DFT results

a lone Ru adatom on stepped Ag(111) at the B step (triangular microfacet) was studied in RPBE (remark: the same calculation in r2SCAN+rVV10 missed its lab check on barriers; the adatom is metastable, as it's lower once it enters or rearranges the surface), where its hopping barrier on the upper terrace equals 0.019 eV, its hopping barrier along the step's foot equals 0.399 eV, its barrier for descending the step by a hop, from its upper edge equals 0.575 eV, its Ehrlich-Schwoebel barrier by a hop (descent saddle less terrace saddle) equals 0.494 eV, its barrier for descending the step by exchange, from its upper edge equals 0.011 eV and its Ehrlich-Schwoebel barrier by exchange (descent saddle less terrace saddle) equals -0.070 eV. Within HSE06 on r2SCAN geometries, an In atom (bonded to 5 O; to 7 O without the defect; 2.50 Å from the defect) at an O vacancy (charge +2; the missing O was bonded to 2 In and 2 Zn; nearest metals Zn at 2.2 Å, In at 2.3 Å, In at 2.5 Å, Zn at 2.5 Å and In at 3.4 Å) in a-InGaZnO (In:Ga:Zn = 10:1:1) (remark: such values missed their lab check, which had only other elements; a learned potential made the glass) is found to have a quadrupole coupling C_Q of ¹¹⁵In of 332 MHz. An O atom (bonded to 2 In, 1 Ga and 1 Zn; 3.04 Å from the defect) at interstitial H (charge -1; as H on metal; nearest metals In at 1.9 Å, In at 2.1 Å, Zn at 2.7 Å, Zn at 2.9 Å and In at 3.1 Å) in a-InGaZnO (In:Ga:Zn = 5:1:6) was studied in r²SCAN (remark: not checked against measurements; a learned potential made the glass; usually not the lowest form at this charge; without the cell's charged background, about 0.2 eV higher per unit of positive charge; with the core hole its sign may differ), where its initial-state O 1s binding-energy shift (relative to its element's mean in the defect-free film) equals 0.15 eV and its initial-state O 1s binding-energy shift (relative to the same atom without the defect) equals -0.08 eV. The Ga<sub>Zr</sub>–N<sub>O</sub> pair in monoclinic ZrO<sub>2</sub> (q = +3, 3-coordinate O site, point group C1) was studied in RPBE at r2SCAN's lattice, where its bond length N-O (the shortest at the defect) equals 1.309 Å. Within r2SCAN on HSE06 geometries, the C<sub>O</sub>–Sc<sub>Hf</sub> pair in baddeleyite-type HfO<sub>2</sub> (charge +2, spin 1/2, on the O site with 3 Hf at a mean 2.08 Å, about C1 symmetry, nucleus: Sc with 6 O at 2.04 to 2.24 Å and 1 C at 2.65 Å, part of the defect, 2.65 Å from the atom with the most spin) is found to have a net spin on the atom (in its Voronoi cell) of 0.002 electrons. The Cd<sub>Ga</sub>–Zn<sub>Ga</sub> pair in gallium phosphide GaP (charge -1, spin 1/2, about Cs symmetry, nucleus: Cd with 4 P at 2.48 to 2.55 Å, part of the defect, 2.55 Å from the atom with the most spin) was studied in DD-PBE0 on HSE06 geometries (remark: the isotropic part lacks core polarization), where its isotropic ¹¹¹Cd hyperfine coupling a equals 104 MHz and its axial ¹¹¹Cd hyperfine coupling b (A∥ = a + 2b) equals -29.4 MHz. An S atom (bonded to H and C, and to Cu of the surface) of intact adsorbed EtSH on clean Cu<sub>2</sub>O(111) slab (areal coverage of 0.81 per square nanometer) was studied in PBEsol ΔSCF on r2SCAN+rVV10 geometries (remark: not checked against measurements; another termination may be more stable; the surface is metastable, as it has a lower form; less sure, as electrons probably drifted into a level that the hole pulls down), where its core-level S 2p3/2 binding-energy shift (relative to S bonded to H and C in gaseous EtSH) equals 0.14 eV. An ordered monolayer of the carboxylic acid C19H38O2 (R-COOH → RCOO* + H*, R = octadecyl, H* on a surface anion) on bare rutile GeO<sub>2</sub>(110) (coverage 4.2 molecules nm⁻², 3 per surface cell) was studied in r2SCAN+rVV10 on rev-vdW-DF2 geometries (remark: this kind of calculation missed its lab check; sensitive to the slab's thickness; such changes were mostly too negative), where its change in work function on coating (the step in the vacuum level, with no band bending) equals -1.74 eV. Within r²SCAN, Cr at the Cu Σ3 (112)[1-10] symmetric tilt GB (fcc) (0.63 nm² per solute atom) (remark: not checked against measurements) is found to have a free-surface segregation energy from a substitutional site in bulk Cu (negative if bound) (solute at its most stable site on either fracture surface) of -0.14 eV. Within r2SCAN+rVV10, the band of the bend of OH bonded to Si (mixed with the bend of OH bonded to Ga; the lower in wavenumber of 2 such; 2 modes per cell) at the reacting site before the step Ga-O-H* + HfCl4 → Ga-O-HfCl3* + HCl (earlier: GaMe3 binds at O-H and loses Me as CH4, then H2O replaces the grafted group's Me with OH, releasing CH4 (twice)) on α-cristobalite SiO2(101) with 4.9 single silanols per nm² (1.6 nm² cell) is found to have a share of the named motion in the band of 50 %. Within r²SCAN, an In atom (neighbours O at 2.06, 2.25, 2.27, 2.43 and 2.48 Å; H at 2.16 Å; nearest metal Ga at 2.99 Å; 1.9 Å from the defect) with the most spin in its sphere at an O vacancy with one H 2.7 Å away (charge 0; as H on metal; the missing O was bonded to 2 In and 2 Ga; the metals nearest to the vacant site are In at 1.9 Å, Ga at 2.1 Å, In at 2.2 Å, Ga at 2.5 Å and Ga at 3.6 Å) in indium gallium oxide (amorphous, 2 In per 1 Ga) (remark: not checked against measurements; a learned potential made the glass; this method's Ga and In couplings were 30 to 70% too small in two measured radicals; the isotropic part lacks core polarization; this form is never the stable one in HSE06) is found to have an isotropic ¹¹⁵In hyperfine coupling of 3063 MHz, a principal ¹¹⁵In hyperfine value (smallest in size) of 2996 MHz, a principal ¹¹⁵In hyperfine value (middle in size) of 3000 MHz and a principal ¹¹⁵In hyperfine value (largest in size) of 3192 MHz. diffusion of the interstitial C along the coincidence interface of Si-terminated NiSi2(111) with Si-terminated 3C-SiC(111) (matched at 9:13 surface cells, rotated by 13.9°, SiC strained by 2.9% and 2.9%) was studied in PBEsol (remark: the same calculation in r2SCAN missed its lab check; an idealized interface; some host atoms leave their sites in the lowest form), where its migration barrier (along [-101]) equals 1.63 eV, its migration barrier (along [1-21]) equals 1.63 eV, its migration barrier in the easiest direction minus the bulk's equals 1.13 eV and its migration barrier in the easiest direction minus the bulk's, plus the segregation energy equals -0.49 eV.